First-principles data

With rev-vdW-DF2, we obtain for the reaction AlH3(N(CH3)3)* → AlH3* + N(CH3)3* on Al/Ni-terminated NiAl(110) precovered with 3.0 (EtCp) per nm² (in-plane cell area 1.64 nm²) (remark: this method missed its lab check on clean surfaces' barriers; the layer rearranges into a higher form than its reference, and a lower one may exist; any barrier to entering the layer is left out; only an estimate, as no saddle converged) a TS energy vs. gas-phase reactant of -0.48 eV. Calculations on dissociation of one (CH3)3CN ligand from adsorbed Mo((CH3)3CN)2(N(CH3)2)2, giving Mo((CH3)3CN)(N(CH3)2)2* and (CH3)3CN*, on Mo(321) at a NH precoverage of 9.0 nm⁻² (in-plane cell area 1.67 nm²) with r²SCAN+rVV10//rev-vdW-DF2 (remark: the same calculation in rev-vdW-DF2 missed its lab check on clean surfaces' barriers; the barrier may be far too high, as the path may not begin at the reactant's lowest pose; the layer rearranges into a higher form than its reference, and a lower one may exist; the search may have missed a lower arrangement of the layer; DFT didn't follow the whole path) yield a TS energy vs. gas-phase reactant of -0.02 eV. With r²SCAN+rVV10//rev-vdW-DF2, we obtain for the surface reaction TaI5* → TaI4* + I* over Si-terminated TaSi2(10-12) with a preadsorbed I density of 6.5 per nm² (in-plane cell area 1.53 nm²) (remark: the same calculation in rev-vdW-DF2 missed its lab check on clean surfaces' barriers; the surface itself rearranges; the search may have missed a lower arrangement of the layer; the barrier may be too low, as DFT didn't follow the whole path) a TS energy vs. gas-phase reactant of 0.57 eV. Calculations on the decomposition of *HCOOH to *HCO and *OH on CO-modified Ru(10-15) (CO coverage 8.9 nm⁻²) (in-plane cell area 1.35 nm²) with rev-vdW-DF2 (remark: this method missed its lab check on clean surfaces' barriers; the barrier may be too high, as the path starts above the reactants' lowest state; the layer rearranges into a higher form than its reference, and a lower one may exist; the search may have missed a lower arrangement of the layer; any barrier to entering the layer is left out) yield a TS energy vs. gas-phase reactant of 0.16 eV. Calculations on CH3CH2OH(ads) → CH3CHOH(ads) + H(ads) on Me-amd-precovered (2.5 nm⁻²) Rh(111) (1.57 nm² cell, Me-amd: N,N'-dimethylacetamidinate) with r²SCAN+rVV10//rev-vdW-DF2 (remark: the same calculation in rev-vdW-DF2 missed its lab check on clean surfaces' barriers; any barrier to entering the layer is left out; the slab's lower magnetic state isn't used) yield a TS energy vs. gas-phase reactant of -0.19 eV. With r²SCAN+rVV10//rev-vdW-DF2, we obtain for the reaction Ir(CH2CHCHCH2)(Cp)* → Ir(cyclo[CCHCHCHCH])(CH2CHCHCH2)* + H* on Ir(211) precovered with 7.7 NH per nm² (1.82 nm² cell) (remark: the same calculation in rev-vdW-DF2 missed its lab check on clean surfaces' barriers; any barrier to entering the layer is left out) a TS energy vs. gas-phase reactant of -1.29 eV. With r²SCAN+rVV10//rev-vdW-DF2, we obtain for the reaction Cu(Me-amd)* → Cu* + Me-amd* on Al-terminated θ-CuAl2(001) precovered with 6.2 C2H5 per nm² (1.46 nm² cell, Me-amd: N,N'-dimethylacetamidinate) (remark: the same calculation in rev-vdW-DF2 missed its lab check on clean surfaces' barriers; the layer has a lower arrangement that the search missed; the barrier may be far too high, as the path may not begin at the reactant's lowest pose; the saddle has no imaginary mode on a rigid slab; the surface itself rearranges) a TS energy vs. gas-phase reactant of -2.89 eV. Calculations on Si2Cl6* dissociation to SiCl2SiCl3* and Cl* on N(CH3)2-precovered (3.7 nm⁻²), Si-terminated C54-TiSi2(111) (in-plane cell area 1.36 nm²) with RPBE//rev-vdW-DF2 (remark: the barrier may be too low, as DFT didn't follow the whole path) yield a TS energy vs. gas-phase reactant of 1.35 eV.